Computed values

Formula	Space group	Theory	Interband ε2 (3 eV)	Interband ε2 (5 eV)
CuPd14Hf	No. 123	DFT (r2SCAN)	13	6.5
ZnPt8Ba3	No. 160	DFT (r2SCAN)	14	7.4